First-principles data

HSE06 on r2SCAN geometries run on a-InGaZnO₄ at a low density of 4.75 g/cm³, Ga atom (bonded to 4 O at 1.83 to 1.89 Å), quenched structure 2, no defects (remark: such values missed their lab check; a learned potential made the glass; the sign means little, as η is near 1) finished: ⁷¹Ga quadrupole coupling constant (C_Q) = 16.1 MHz